First-principles data

When SiMe3(NMe2) adsorbed on TiN(111), with a full layer of F in the places of the next N (coverage 1.08 per nm², intact) is calculated with rev-vdW-DF2 (remark: not checked against measurements; an idealized termination), the energy of adsorption, negative when adsorption is favorable is -0.43 eV.

We ran rev-vdW-DF2 on an ordered monolayer of the carboxylic acid C7H6O2 (R-COOH → RCOO* + H*, R = phenyl, H* on a surface anion) on rutile SnO2, clean (110) surface (coverage 3.11 molecules nm⁻², 2 per surface cell) (remark: this kind of calculation missed its lab check; sensitive to the slab's thickness) and found that its SAM thickness (uncoated surface's top atom to molecules' top atom, H atoms excluded) is 5.3 Å.

We ran DFT-HSE06 on a defect pair of chlorine substituting for carbon and gallium substituting for silicon in 4H-SiC (4H polytype, charge -1, spin 1/2, on the hexagonal site of C and the hexagonal site of Si, about C1 symmetry, nucleus: Cl with 2 Si at 2.15 to 2.45 Å and 1 Ga at 2.32 Å, part of the defect, 2.45 Å from the atom with the most spin) (remark: the isotropic part lacks core polarization; in a test radical the isotropic part was over 25% off the all-electron value) and found that its isotropic hyperfine parameter A_iso of chlorine-35 is 18.2 MHz and its anisotropic ³⁵Cl hyperfine parameter b (A∥ = a + 2b) is 2.69 MHz.

When a Si atom (bonded to 4 Si at 2.35 to 2.63 Å; 2.1 Å from the defect's centre; 1.0 Å into the Si0.5Ge0.5 from the interface) at a Si vacancy (charge -2; 2.1 Å into the Si0.5Ge0.5 from the interface) in a stack of pseudomorphic Si0.5Ge0.5/Si(001) is calculated with r²SCAN ΔSCF on HSE06 geometries (remark: atoms' shifts narrowly missed their lab check; one small model of the interface; the frozen core made Si's shifts 12% too large in test molecules), the Si 2p core-level shift relative to the mean binding energy inside defect-free Si0.5Ge0.5 is -0.77 eV.

We ran HSE06 on r²SCAN geometries on the O atom (of those within 4 Å) whose 1s level changes most at an O vacancy (charge 0) in amorphous 1:1:4 indium-gallium-zinc oxide (remark: such values missed their lab check; a learned potential made the glass; some sites may ionize in a larger cell; some sites include a lasting rearrangement of the glass) and found that its ¹⁷O NQCC magnitude abs(C_Q), averaged over the 3 sites where it is bonded to 1 In, 1 Ga and 2 Zn is 2.84 MHz and its mean magnitude of the nuclear quadrupole coupling constant C_Q of ¹⁷O over the 5 sites bonded to 4 Zn is 1.99 MHz.

We ran LAK with a full core hole on r²SCAN geometries on an O atom (neighbours Ga at 1.83 Å (which has 4 O), Zn at 1.94 Å (4 O), In at 2.35 Å (6 O), In at 2.50 Å (6 O); 2.53 Å from the defect) at an O vacancy (charge +2; the missing O was bonded to 2 In and 1 Ga; nearest metals Ga at 2.3 Å, In at 2.5 Å, In at 2.6 Å, Zn at 2.9 Å and In at 3.1 Å) in amorphous 3:2:1 indium-gallium-zinc oxide (broadened by 1 eV, energy scale aligned to the experimental peak of ZnO) (remark: such values missed their lab check; a learned potential made the glass) and found that its rising-edge energy at 0.25 Mb in the O K-edge absorption spectrum is 531.88 eV, its O K-edge XAS centroid (528–548 eV) is 538.33 eV, its location of the 1st of 2 maxima in the O K-edge absorption cross-section is 534.0 eV and its O K-edge XAS peak position (peak 2 of 2) is 546.2 eV.

When the aqueous cleavage of the Sc-O bond of ScF2(H2O)-OSc(OH)2(H2O) (a cluster model of Sc2O3) by HF with H3O⁺ (3 further explicit waters, etchant at 1 mol/L, its parts already together, a path on which the metal first binds the new group) is calculated with ωB97M-V/SMD//B3LYP-D4 (remark: this method missed its lab check; includes the metal's uptake of water; the metal may hold too few waters; forms with a further bridge, which can be much lower, were left out), the Gibbs free energy of association of the separated reactants into the reactant complex at 25 °C is -173.9 kJ mol⁻¹.

When Zn2SnO4 (P4122) with Ge at 1.5×10²¹ cm⁻³ on 6.25% of Zn sites (r2SCAN cell dimensions of the dopant-free crystal, periodic neutral dopants on 4-coordinate sites with O ligands, local point group 2, spin-orbit effects excluded) is calculated with HSE06 on r²SCAN geometries (remark: not checked against measurements; another form is close in energy, and other methods may prefer it; the conduction band edge is ill-defined), the energy of the lowest split conduction-band-edge level in the doped crystal relative to the undoped edge is -1.378 eV, the spectral weight (split conduction band edge, lowest level) is 47 %, the E(2nd-lowest split CBM level, doped) − E_CBM(undoped) is 0.744 eV and the CB-edge spectral weight in the 2nd-lowest split level is 52 %.

We ran rev-vdW-DF2 on an ordered monolayer of the phosphonic acid C18H39O3P (R-PO(OH)2 → RPO3* + H2, R = octadecyl) on pristine (0001) facet of Co (coverage 3.17 molecules nm⁻², 1 per surface cell) (remark: this kind of calculation missed its lab check; such tilts were far too large) and found that its tilt angle of the tails relative to the surface normal is 59 degrees.

We ran DFT-r2SCAN on an O atom (bonded to 4 Zn; 3.02 Å from the defect) at an O vacancy holding one H (charge +1; as H on metal; the missing O was bonded to 1 In, 1 Ga and 2 Zn; nearest metals Zn at 1.8 Å, Zn at 1.9 Å, In at 2.2 Å, Ga at 2.3 Å and Zn at 3.4 Å) in amorphous 2:1:3 indium-gallium-zinc oxide (remark: such values missed their lab check; a learned potential made the glass) and found that its ¹⁷O NMR quadrupolar coupling parameter C_Q is -2.40 MHz and its asymmetry η_Q of the quadrupole coupling tensor is 0.43.

When Si-Ge bond oxidation in an aqueous medium with HO2⁻ as the oxidant (SiGe represented by a Si(GeH3)(OH)2-GeH3 cluster) (1 extra explicit H2O, etchant concentration 1 mol/L, multi-step oxidative route) is calculated with ωB97M-V/SMD//B3LYP-D4 (remark: this method missed its lab check; with so few waters the barrier may be far off; ωB97M-V's barriers for Ge and SiGe are far above those from measured etch rates), the activation free energy at 25 °C (largest rise from the reactants or any earlier minimum) is 29.4 kJ mol⁻¹, the decadic logarithm of the Eyring–Polanyi rate per bond in s⁻¹ at 25 °C with etchant at 1 mol dm⁻³ is 7.6 and the per-bond log_10(k_TST/L mol⁻¹ s⁻¹) at 25 °C in the dilute limit is 9.8.

We ran DFT-r2SCAN on a Ga atom (bonded to 5 O; 2.47 Å from the defect) at interstitial H (charge -1; as a hydroxyl; nearest metals Ga at 2.4 Å, Ga at 2.5 Å, Ga at 2.5 Å, Ga at 2.7 Å and Ga at 2.8 Å) in amorphous In-Ga oxide (In:Ga = 1:5) (remark: not checked against measurements; a learned potential made the glass; metals trap two of the electrons, and in HSE06 such forms are almost never as stable as charge +1; without the cell's charged background, about 0.2 eV higher per unit of positive charge; with the core hole its sign may differ) and found that its initial-state gallium 1s core-electron binding energy minus its mean value in the film without defects is -0.08 eV and its Ga 1s binding energy shift in the initial-state approximation, relative to the same atom without the defect is 0.23 eV.

We ran rev-vdW-DF2 on r²SCAN+rVV10 geometries on the reaction Sr-O + H2 → Sr-H + H-O of one molecule with one Sr-O bond in a-SrTiO3 (average of 3 typical bonds) (remark: barely checked against measurements; a learned potential made the glass; probably about 0.2 eV too low, to judge by coupled cluster on molecules; the search is unsure in glasses with a metal; reducing the cations instead may be far more favourable; many such bonds gave no path; at some sites the attacked bond doesn't fully break) and found that its ΔE‡ (relative to the separated gas molecule and glass) is 1.75 eV.

We ran DFT-r2SCAN on an O atom (bonded to 3 Ga; 2.77 Å from the defect) at an O vacancy holding one H (charge +1; as H on metal; the missing O was bonded to 3 Ga; nearest metals Ga at 1.6 Å, Ga at 1.9 Å, Ga at 2.3 Å, Ga at 3.2 Å and Ga at 3.6 Å) in amorphous Ga-Zn oxide (Ga:Zn = 5:1) (remark: not checked against measurements; a learned potential made the glass; includes a lasting rearrangement of the glass; without the cell's charged background, about 0.2 eV higher per unit of positive charge; with the core hole its sign may differ) and found that its initial-state oxygen 1s core-electron binding energy minus its mean value in the film without defects is 0.69 eV and its O 1s binding energy shift in the initial-state approximation, relative to the same atom without the defect is -0.27 eV.

When an O atom (bonded to 2 In and 2 Ga; 3.33 Å from the defect) at an O vacancy with one H 6.0 Å away (charge -1; as H on metal; the missing O was bonded to 1 In and 2 Ga; the metals nearest to the vacant site are In at 2.0 Å, Zn at 2.3 Å, Ga at 2.5 Å, Ga at 3.0 Å and In at 3.1 Å) in amorphous 2:3:1 indium-gallium-zinc oxide is calculated with DFT-r2SCAN (remark: such values missed their lab check; a learned potential made the glass; it may ionize in a larger cell; metals trap two of the electrons, and in HSE06 such forms are almost never as stable as charge +1; the sign means little, as η is near 1), the ¹⁷O NMR quadrupolar coupling parameter C_Q is -3.26 MHz and the asymmetry η_Q of the quadrupole coupling tensor is 0.92.

We ran harmonic transition-state theory on optB88-vdW//rev-vdW-DF2 on the reaction MoH2Cp2* + H* → MoHCp2* + H2* on Si-terminated Mo5Si3(110) (remark: the same calculation in rev-vdW-DF2 missed its lab check on barriers; a lower path, on which other bonds change too, may exist) and found that its log10(k_f/s⁻¹) at 200 °C, per site at unit coverages is -4.3, its log10(k_f/s⁻¹) at 300 °C, per site at unit coverages is -1.2, its log10(k_f/s⁻¹) at 400 °C, per site at unit coverages is 1.0 and its log10 k_b (s⁻¹ per site, unit coverages) at 300 °C is -2.5.

When the reaction Ru(CH2CHCHCH2)(PhEt)* → Ru(CH2CHCHCH)(PhEt)* + H* on Ru(0001) (PhEt: ethylbenzene) is calculated with harmonic transition-state theory on optB88-vdW//rev-vdW-DF2 (remark: the same calculation in rev-vdW-DF2 missed its lab check on barriers; a bond is so stretched that an adsorbate may be little more than its pieces), the log10 of the forward rate coefficient in s⁻¹ at 200 °C is 7.9, the log10 of the forward rate coefficient in s⁻¹ at 300 °C is 8.8 and the log10 of the forward rate coefficient in s⁻¹ at 400 °C is 9.3.

When the reaction B(CH3)3(g) → B(CH3)2* + CH3* (dissociative adsorption; the two halves go to the two atoms of one dimer) at whichever two nearby dimer atoms give the lowest path (bare Si and bare Si) on clean silicon (001) surface with the 2×1 reconstruction (periodic cell with a 2.36 nm² cross section) is calculated with transition-state theory on r²SCAN+rVV10 (remark: this method missed its lab check on barriers), the log10 of the first-order rate constant in s⁻¹ for barrier crossing from the adsorbed state at 800 °C is 11.2 and the log10 of the first-order rate constant in s⁻¹ for barrier crossing from the adsorbed state at 1000 °C is 11.3.

We ran optB86b-vdW on r²SCAN geometries on Bi in solid solution in Nb2N (P-31m) (rich limits from the elemental reference phases or the onset of spontaneous vacancy formation, neglecting secondary compound phases) (remark: the same calculation in r2SCAN missed its lab check; this route is in doubt) and found that its activation energy for Nb-vacancy-mediated diffusion at equilibrium under Nb-rich conditions, referenced to the most stable site is 5.59 eV and its equilibrium activation energy for diffusion by the Nb vacancy mechanism, relative to its most stable site (N-rich limit) is 4.01 eV.

When the HCHO adsorbate on Rh(111) precovered with ethylcyclopentadienyl at an areal density of 1.9 nm⁻² (simulation cell of 1.57 nm² in the surface plane) is calculated with rev-vdW-DF2, the nearest-neighbour C_ads–Rh_surf distance is 2.11 Å, the nearest-neighbour O_ads–Rh_surf distance is 2.03 Å, the d_max(C-H) within the adsorbate is 1.12 Å and the d(C–O) in the adsorbate is 1.36 Å.

We ran RPBE on Sb at the Σ3 (110) twist grain boundary in bcc Mo (one solute atom per 0.84 nm²) (remark: only its sign in r2SCAN was checked against measurements) and found that its ΔW_sep per solute atom (Rice-Wang), solute at the most stable site of either fracture surface, negative for embrittlement is -2.42 eV.

We ran r²SCAN+rVV10 on Sn(NMe2)4 adsorbed on α-cristobalite SiO2(101) with 4.9 F per nm² (associative (non-dissociative) adsorption at 0.61 nm⁻²) and found that its slab deformation energy is 1.73 eV, its adsorbate preparation energy is 0.47 eV, its interaction energy of the deformed adsorbate and surface is -3.07 eV and its non-local dispersion part of the adsorption energy is -0.65 eV.

We ran harmonic transition-state theory on rev-vdW-DF2 on the surface reaction AlH(CH3)2(ads) → AlH(CH3)(ads) + CH3(ads) on Al/Sc-terminated Al3Sc(111) with preadsorbed Sc at a coverage of 10.3 nm⁻² (simulation cell of 1.16 nm² in the surface plane) (remark: this method missed its lab check on clean surfaces' barriers; the program warned about an electronic state; it may split as it lands; further bonds break past the saddle) and found that its log10 of the forward rate coefficient in s⁻¹ at 200 °C is 12.2, its log10 of the forward rate coefficient in s⁻¹ at 300 °C is 12.4 and its log10 of the forward rate coefficient in s⁻¹ at 400 °C is 12.6.

We ran PBE0-D3(BJ)/SMD//B3LYP-D4 on the Si(OSiH3)2(SiH3)-H cluster (model of silicon's native oxide) with its Si-H bond oxidized by H2O2 and HCl in aqueous solution (3 extra waters included explicitly, relative to the preassociated etchant at 1 M, single-step oxidation path) (remark: this method missed its lab check) and found that its Gibbs free energy of association of the separated reactants into the reactant complex at 25 °C is 31.4 kJ mol⁻¹, its Gibbs energy barrier at 25 °C measured from the free reactants (Si-H and O-O bond scission, Si-O and H-O bond formation, transfer of 2 H) is 116.0 kJ mol⁻¹ and its ΔG of the product complex vs. separated reactants (25 °C) is -440.1 kJ mol⁻¹.

When the gas-phase dissociative ionization e⁻ + WCl5(OtBu) → WCl4(OtBu)⁺ + Cl + 2 e⁻ is calculated with B2GP-PLYP-D3(BJ)//ωB97X-D3(BJ) (remark: not checked against measurements), the reaction threshold energy from thermochemistry at 0 K is 10.09 eV.

We ran r²SCAN on HSE06 geometries on Ca on Ga's site next to Mn on Ga's site in wurtzite GaN (P63mc) (charge +1, spin 1, about Cs symmetry, nucleus: Ca with 4 N at 2.21 to 2.29 Å, part of the defect, 3.18 Å from the atom with the most spin) and found that its eQV_zz/h for ⁴³Ca is -2.04 MHz and its Voronoi atomic spin population ρ is 0.005 electrons.

We ran PBEsol on r²SCAN geometries on Si in solid solution in HfC (Fm-3m) (rich limits from the elemental reference phases or the onset of spontaneous vacancy formation, neglecting secondary compound phases) (remark: the same calculation in r2SCAN missed its lab check) and found that its equilibrium activation energy for diffusion by the C vacancy mechanism, relative to its most stable site (Hf-rich limit) is 2.88 eV and its activation energy for C-vacancy-mediated diffusion at equilibrium under C-rich conditions, referenced to the most stable site is 4.10 eV.

When an ordered substitutional alloy with Ga occupying 1/16 of the W sites in W (Im-3m) (neutral W15Ga supercell, space group Pm-3m, uniaxial tension along [100], transverse stresses relaxed) is calculated with DFT-r2SCAN, the transverse strain perpendicular to the loading direction and to [010] at 1% tensile strain is -0.3 %, the transverse strain perpendicular to the loading direction and to [010] at 2.5% tensile strain is -0.7 %, the transverse strain perpendicular to the loading direction and to [010] at 5% tensile strain is -1.4 %, the transverse strain perpendicular to the loading direction and to [010] at 7.5% tensile strain is -2.2 %, the transverse strain perpendicular to the loading direction and to [010] at 10% tensile strain is -3.0 % and the transverse strain perpendicular to the loading direction and to [010] at 12.5% tensile strain is -3.9 %.

We ran r²SCAN ΔSCF on r²SCAN+rVV10 geometries on a Ti atom (in Cl3Ti; bonded to 3 Cl, and to 2 O of the surface) of the adsorbed product of the step O-H* + TiCl4 → O-TiCl3* + HCl on ZrO2(-111) (monoclinic, hydroxylated, bridging OH at 4.5 nm⁻²) (adsorbate coverage of 0.75 per nm²) (remark: its lab check passed, but had no case like this; its calibration, in a metal, may not carry over; the product may have lower forms; less sure, as electrons probably drifted into a level that the hole pulls down; less sure for a transition metal in a compound) and found that its Ti 2p3/2 binding energy (referenced to the vacuum level of the adsorbate-free surface, calibrated to one measured line) is 462.10 eV.

When wurtzite GaN co-doped with Zn (6.25% of cation sites) and W (2.08% of cation sites) (cell relaxed to zero stress, single Ga44Zn3WN48 SQS, lowest-energy polarization inversion path found with no imposed uniformity, 48 f.u.) is calculated with r²SCAN+rVV10, the volume per cation at the transition state is 23.38 Å3, the c/a (TS) is 1.645 and the computed band gap E_g (at the transition state) is 1.8 eV.

We ran r²SCAN+rVV10 on one Sr atom on free-standing monolayer 1H-WS2 with O in place of one S of the upper face (where it lands from above) (remark: the spin state depends on the k-mesh) and found that its Hirshfeld spin moment of Sr is 0.47 μ_B and its spin moment of the whole cell (N↑ − N↓) is 2 μ_B.

We ran DFT-HSE06 on an interstitial chlorine atom in rhombohedral LaAlO3 (R-3c) (atoms exchanged with reservoirs of the pure elements) (remark: a lower state may be missing; not converged with the cell's size; the guest may have taken a host atom's site; not checked against measurements) and found that its charge-state -1 formation energy (E_F at the VB maximum) is 9.89 eV.